First-principles data

We ran r2SCAN + one-dimensional multiphonon theory with HSE06 coupling on W on Si's site in 3C-SiC [F-43m] (net spin 0 μB at charge +2 and 1 μB at charge +1) (remark: from an extrapolated curve; other routes probably dominate; such values missed their lab check badly, and real capture can be far faster) and found that its direct multiphonon capture cross-section at 300 K (electron capture at charge +2) is 1.1e-20 cm².
We ran r2SCAN + one-dimensional multiphonon theory with HSE06 coupling on Na on Al's site in α-Al2O3 [R-3c] (net spin 2 μB at charge 0 and 1 μB at charge -1) (remark: less sure for a partly filled level; from an extrapolated curve; near or past the s-wave limit, so it only shows fast capture; such values missed their lab check badly, and real capture can be far faster) and found that its direct multiphonon capture cross-section at 300 K (hole capture at charge -1) is 8.5e-14 cm².